DFT results

Calculations on the Al3BP3As (010) surface (Pmm2) (film 9.3 angstroms in thickness) with HSE06 yield a calculated smallest direct gap of 1.492 eV.
With r2SCAN+rVV10, we obtain for gallium replacing beryllium in Sr3BeN2O (P4/mmm) (1 out of 4) a substitution energy of 2.29 eV.
Calculations on a (001)-cut slab of MgZrSb (with a thickness of about 7 Å, orientation given in the ordered crystal's own axes) with r²SCAN yield a work function of 3.48 eV.
With WC, we obtain for the V3Mo2 (11-20) surface (R-3m) (film 8.5 angstroms in thickness) a density of states within about 0.2 eV of the Fermi level of 1.136 states/eV per atom.
With r²SCAN, we obtain for TiCo4Cu (F-43m) (remark: doubtful) a net magnetic moment of 0.92 μB per atom.
Calculations on the Pd6Au5Al (001) surface (Immm) (film 6.2 angstroms in thickness) with HSE06 yield a work function of 5.03 eV.
With HSE06@PBE, we obtain for Bi4Se4ICl3 (Pm) a calculated band gap of 2.14 eV.
Calculations on a neutral iron-on-platinum antisite defect (next to 8 Fe and 4 Pt) in Fe5Pt3 (Cmmm) (supercell size: 32 atoms) with PBEsol yield a density of states within about 0.4 eV of the Fermi level of 1.060 states/eV per atom, a spin polarisation near the Fermi level of -34.92 %, a net spin moment of the cell of 60.62 μB and a largest spin moment on one atom of 2.768 μB.
With r²SCAN, we obtain for Ag2Cd4Tl2S7Cl (Cm) (distant pair) a calculated widest gap near the Fermi level of 0.762 eV and a calculated gap between filled and empty levels of 0.193 eV.
With r2SCAN-L, we obtain for ScTaS4 (P2/m) a calculated smallest direct gap of 0.408 eV.
With HSE06, we obtain for the (100) surface of Na4InBr5 (I4/m) (9.6 Å film) a surface energy of 0.13 J/m².
Calculations on the (100) surface of Ni6SbTe2 (I4mm) (3.8 Å film) with r²SCAN yield a work function of 4.53 eV.
Calculations on MgPd2As (Pnma) with r²SCAN yield a formation energy of -0.59 eV per atom.
With HISS, we obtain for phosphorus replacing carbon (next to 3 Hf, 1 Nb and 2 Ta) in Hf3Ta4NbC8 (P2/m) (1 out of 16) a density of states within about 0.4 eV of the Fermi level of 0.227 states/eV per atom.
With PBEsol, we obtain for the (100) surface of LaPtBN (P4/nmm) (5.7 Å film) (remark: doubtful) a density of states within about 0.2 eV of the Fermi level of 0.408 states/eV per atom.
With PBEsol, we obtain for germanium replacing manganese (4-fold site) in CuMn5S8 (I-4m2) (1 out of 10) a substitution energy of 1.06 eV.
Calculations on a neutral zinc monovacancy (site 1 of 3) in Mg2Zn3S4Se (Imm2) (30-atom supercell, elemental reference states) with PBEsol (remark: doubtful) yield a formation energy of 4.11 eV.
Calculations on Hf4V4SiGe3 (Amm2) with SOGGA (remark: doubtful: it includes the strain energy of another functional's geometry) yield an energy of mixing from HfVGe and HfVSi in the I4/mmm structure of -0.726 meV/atom.
Calculations on the (100) surface of LaPd6Te2 (I4mm) (4.1 Å film) with BEEF-vdW yield a density of states within about 0.2 eV of the Fermi level of 0.632 states/eV per atom.
Calculations on a neutral calcium-on-palladium antisite defect in CaPd4Au8 (C2/m) (supercell size: 26 atoms) with HSE06 yield a density of states within about 0.4 eV of the Fermi level of 0.278 states/eV per atom.
Calculations on La2Ni2Sn (P4/mbm) with HSE06 yield a density of states within about 0.4 eV of the Fermi level of 0.471 states/eV per atom.
Calculations on sodium replacing titanium in B2 TiRu (Pm-3m) (12.5% Na substitution) with MS2 yield a density of states within about 0.4 eV of the Fermi level of 0.433 states/eV per atom.
With PBEsol, we obtain for a neutral carbon monovacancy (site 4 of 5) in TaMo2Si2C5 (P3m1) (supercell size: 40 atoms) a density of states within about 0.4 eV of the Fermi level of 0.519 states/eV per atom.
With HSE06, we obtain for the In3Te (001) surface (Pnma) (film 16.1 angstroms in thickness) (remark: doubtful) a density of states within about 0.2 eV of the Fermi level of 0.301 states/eV per atom.
Calculations on a neutral Ta vacancy in TaNbCo4 (P-6m2) (36-atom cell) with PBEsol yield a density of states within about 0.4 eV of the Fermi level of 1.371 states/eV per atom, a spin polarisation near the Fermi level of -8.18 %, a net spin moment of the cell of 9.652 μB and a largest spin moment on one atom of 0.666 μB.
Calculations on a neutral polonium monovacancy in NiAs-type nickel polonide (supercell size: 32 atoms) with r²SCAN yield a density of states within about 0.4 eV of the Fermi level of 0.661 states/eV per atom.
Calculations on a neutral germanium-on-palladium antisite defect in SrPdRhGe2 (I-4m2) (supercell size: 25 atoms) with r2SCAN+rVV10 yield a density of states within about 0.4 eV of the Fermi level of 0.502 states/eV per atom.
With PBEsol, we obtain for the Sr8RhAu2 (010) surface (C2/m) (film 9.6 angstroms in thickness) a density of states within about 0.2 eV of the Fermi level of 0.590 states/eV per atom.
Calculations on Ta substituting for Al (13-fold site) in Fe3Al2Si3 (P-1) (1 in 8) with MACE-MPA-0 (machine-learned potential) yield a substitution energy of 1.15 eV.
Calculations on the (110) surface of PdCu4Zn5 (P4/mmm) (4.2 Å film) with r2SCAN+D3(BJ) (remark: doubtful: it includes the strain energy of another functional's geometry) yield a surface energy of 1.66 J/m².
Calculations on K4Li3AgTi2S8 (P1) with PBEsol yield a formation energy of -1.17 eV per atom.
With HISS, we obtain for the NbPt2 (110) surface (Immm) (film 9.1 angstroms in thickness) a density of states within about 0.2 eV of the Fermi level of 0.423 states/eV per atom.